## (100)-oriented InTeS surface (Cmcm, orthorhombic), 7.8 Å film
PBEsol results
mean NN distance: 2.649 Å
slab thickness d between the centres of the outermost atoms: 6.165 Å
shortest interatomic contact: 2.505 Å

## (110)-oriented silver metaborate surface (I-42d, tetragonal), 8.2 Å film
TASK results
calculated E_g^dir: 2.673 eV

## Mg14ZrNi (P-6m2, hexagonal), neutral magnesium vacancy (next to 10 Mg and 2 Zr), 32-atom cell, from the pure elements
optPBE-vdW results
remark: doubtful: it includes the strain energy of another functional's geometry
ΔE_f: 1.18 eV

## TaW3S4Se4 (Imm2, orthorhombic)
rev-vdW-DF2 results
near-Fermi-level density of states (DOS, window half-width ≈ 0.4 eV): 0.285 states/eV per atom

## TaNb3W3Mo (R3m), V substituting for Ta, 1 in 4
r²SCAN+SOC results
ΔE_sub: 0.18 eV

## HfTi3Zn4 (P4/mmm, tetragonal), neutral hafnium vacancy, 32-atom cell
PBEsol results
remark: doubtful: the moment doesn't fit the electron count, so bands are partly filled on this k-mesh
total spin magnetic moment of the cell: 0.591 Bohr magnetons
largest atomic spin magnetic moment: 0.065 Bohr magnetons

## Fe2AlSi (P4/mmm)
LDA results
near-Fermi-level density of states (DOS, window half-width ≈ 0.2 eV): 0.867 states/eV per atom
average electron speed at the Fermi level: 2.859 10⁵ m/s

## YCuBC (P4/nmm), (100) surface, 3.5 Å film
HSE06 results
remark: doubtful
near-Fermi-level density of states (DOS, window half-width ≈ 0.2 eV): 0.285 states/eV per atom

## TaWS4 (P-6m2, hexagonal), neutral sulfur vacancy (next to 3 Ta), 24-atom cell, from the pure elements
PET-OMAD-S (machine-learned potential) results
remark: doubtful: it includes the strain energy of another functional's geometry
ΔE_f: 3.09 eV

## HfTi2N4 (Cmcm), neutral Ti vacancy, 42-atom cell
PBEsol results
near-Fermi-level density of states (DOS, window half-width ≈ 0.4 eV): 0.234 states/eV per atom

## Mg4Ta3TiN8 (R-3m, rhombohedral), neutral magnesium vacancy (site 2 of 2), 32-atom cell
HSEsol results
near-Fermi-level density of states (DOS, window half-width ≈ 0.4 eV): 0.203 states/eV per atom

## (010)-oriented Li2BrI surface (Cm, monoclinic), 6.5 Å film
LDA results
calculated E_g^dir: 4.600 eV